Computed values

Q: What does DFT (PBEsol) give for NdNi4Ag intermetallic [#216] (remark: doubtful)?
A: The cell volume per atom is 13.8 A^3/atom.

Task: estimate the hybrid DFT (HSE06) result for K4Au4Se2TeS [#44].
Answer: crystal density 5.401 g/cm³, mean nearest-neighbour distance 2.722 Å, a-axis length 6.634 Å, lattice parameter b 14.51 Å, c lattice constant 8.061 Å and avg. 1NN shell distance (K site) 3.728 Å

Q: What does DFT (r2SCAN) give for Ti4Bi2Sb5As [#38] ((010)-plane biaxial strain: +1.2%)?
A: The wavenumber of the lowest-lying optical phonon at the Brillouin zone centre (negative if imaginary) is 60.57 1/cm.

Task: estimate the PET-OMAD-S (machine-learned potential) result for Cs2MgI3Br [Immm].
Answer: vt (polycrystal) 1.135 km s⁻¹ and Debye characteristic temperature from elastic data 109.3 K

Q: What does PET-MAD-S 1.6+D3(BJ) (machine-learned potential) give for Li2CaMgBr4Cl2 [#1]?
A: The vt (polycrystal) is 2.178 km s⁻¹ and the Debye characteristic temperature from elastic data is 250.0 K.

Q: What does SevenNet-l3i5 (machine-learned potential) give for magnesium zinc antimonide (MgZn2Sb2) [#164]?
A: The formation energy is -0.13 eV/atom.

Task: estimate the N12 result for CaScCu2Ga2 [P-3m1] (remark: without LO-TO splitting).
Answer: top zone-centre optical mode 243 1/cm

Q: What does DFT (PBEsol) give for TiRu2Al3 intermetallic [#123]?
A: The formation energy is -0.56 eV/atom.